{"formula": "CdAl4SbAsP2Se", "sg": "Pm", "xc": "r2SCAN", "volume [A^3/atom]": 24.0}
{"formula": "AsBi3Mg4Rb4", "sg": "I4mm, no. 107", "xc": "SCAN+rVV10", "remark": "doubtful", "harmonic mean of the directional hole effective masses [m0]": 0.442}